Relaxed structures from a DFT study of HfCp(NMe2)3 adsorbed on bare β-Ga2O3(010)

They can include metastable forms and reference structures, such as a clean host or a free molecule. Learned potentials proposed many of the starting structures, and made any amorphous part.

A slab (C11Ga48H23HfN3O72), relaxed in r2SCAN+rVV10 with the first 40 atoms held:
158
Lattice="11.595 0 0 -2.9132 11.8541 0 0 0 32" pbc="T T F"
O 1.456 0.069 5.014
O 7.253 0.069 5.014
O 1.499 3.641 5.036
O 7.296 3.641 5.036
O 4.134 3.983 5
O 9.931 3.983 5
O -1.263 7.878 5.001
O 4.535 7.878 5.001
O 1.372 8.219 5.035
O 7.17 8.219 5.035
O 1.415 11.791 5.014
O 7.213 11.791 5.014
Ga 1.415 1.8 5.404
Ga 7.213 1.8 5.404
Ga -0.049 4.481 5.366
Ga 5.748 4.481 5.366
Ga 2.92 7.38 5.366
Ga 8.718 7.38 5.366
Ga 1.456 10.06 5.404
Ga 7.253 10.06 5.404
Ga 4.34 0.983 6.488
Ga 10.137 0.983 6.488
Ga 3.006 4.064 6.47
Ga 8.803 4.064 6.47
Ga -0.135 7.796 6.471
Ga 5.663 7.796 6.471
Ga -1.469 10.877 6.488
Ga 4.329 10.877 6.488
O 0.099 5.854 6.574
O 5.896 5.854 6.574
O 2.772 6.006 6.574
O 8.57 6.006 6.574
O 0.068 2.008 6.723
O 5.866 2.008 6.723
O 2.818 2.07 6.684
O 8.616 2.07 6.684
O 0.053 9.79 6.684
O 5.85 9.79 6.684
O 2.803 9.852 6.723
O 8.6 9.852 6.723
O 9.987 4.072 8.039
O -1.309 7.799 8.042
O 10.087 0.009 8.111
O 1.556 3.882 8.128
O 7.357 3.889 8.089
O 4.175 4.09 8.061
O 4.491 7.784 8.118
O 1.325 7.979 8.128
O -1.433 11.818 8.135
O 1.388 11.847 8.075
O 4.382 11.852 8.077
Ga 7.134 1.911 8.226
Ga 0.006 4.918 8.19
Ga 5.802 4.926 8.186
Ga 2.873 6.918 8.222
Ga 8.659 6.97 8.169
O 7.095 7.99 8.151
Ga 1.548 9.949 8.249
Ga 7.348 9.957 8.224
Ga 1.327 1.879 8.257
Ga 2.971 4.007 9.544
Ga 8.794 4.034 9.511
Ga -0.118 7.842 9.523
Ga 4.311 1.031 9.563
Ga 10.112 1.024 9.647
O 2.757 2.051 9.622
O 8.566 2.056 9.629
Ga 5.659 7.809 9.644
Ga 4.335 10.845 9.578
O 0.133 1.872 9.742
O 5.926 1.891 9.694
O 0.086 5.946 9.684
O 5.797 5.902 9.724
O 8.598 5.947 9.658
O 0.115 9.811 9.68
O 5.891 9.785 9.703
O 2.736 9.979 9.749
O 8.534 9.951 9.725
Ga -1.447 10.844 9.7
O 2.888 5.94 9.771
O 7.327 3.858 11
O 10.055 4.014 11.003
O -1.376 7.896 11.011
O 1.455 3.849 11.142
O 4.198 3.795 11.072
O 1.416 8.007 11.133
O 10.07 0.044 11.224
O 4.196 0.115 11.191
Ga 5.745 4.799 11.237
Ga 8.701 6.896 11.249
O 7.132 7.965 11.198
Ga 7.302 9.978 11.193
O 4.433 11.824 11.152
Ga 7.132 1.896 11.267
Ga -0.019 5.003 11.3
O 4.53 7.933 11.33
Ga 1.523 10.017 11.337
O -1.442 11.792 11.326
Ga 1.142 1.883 11.399
Ga 2.942 6.943 11.382
Ga 4.322 1.565 12.32
Ga 8.72 4.126 12.309
Ga -0.046 7.769 12.339
Ga 2.864 4.128 12.4
Ga 4.29 10.51 12.412
O 8.587 2.32 12.644
Ga 5.921 7.453 12.601
Ga 10.013 1.164 12.724
O 5.959 1.978 12.722
O 8.627 5.859 12.73
O 0.024 9.597 12.667
O 8.489 9.74 12.721
O 0.029 1.904 12.847
O 2.759 2.301 12.825
O 5.738 5.681 12.771
O 2.849 5.846 12.823
O -0.034 6.045 12.784
O 2.697 9.97 12.801
O 5.969 10.016 12.81
Ga -1.47 10.662 12.783
H 7.463 0.596 13.738
N 6.381 8.032 14.439
Hf 7.365 10.072 14.369
N 9.486 0.273 14.463
C 8 0.211 14.613
H 4.358 8.73 14.602
H 1.324 1.151 14.675
H 8.229 7.02 14.736
N -1.884 10.911 14.661
H 6.816 5.988 14.812
H 4.738 11.065 14.9
H 4.578 7.015 14.957
H -1.73 8.808 15.034
C 7.198 6.973 15.091
C 5.029 8.007 15.077
H -0.207 9.688 15.189
H 2.682 0.208 15.314
C 1.587 0.277 15.271
H 11.064 1.442 15.268
H 9.489 2.225 15.292
H 7.677 0.873 15.418
C 10.008 1.273 15.439
C -1.284 9.756 15.368
H 5.11 8.243 16.138
H 7.163 7.107 16.169
H 1.234 0.397 16.302
H -1.456 9.851 16.441
H 9.846 0.945 16.466
H 8.18 10.977 16.644
C 7.476 10.149 16.771
H 5.546 11.31 17.058
C 6.149 10.447 17.294
H 8.871 8.491 17.424
C 7.913 8.98 17.518
C 5.8 9.473 18.201
C 6.892 8.565 18.337
H 4.857 9.408 18.726
H 6.907 7.69 18.972
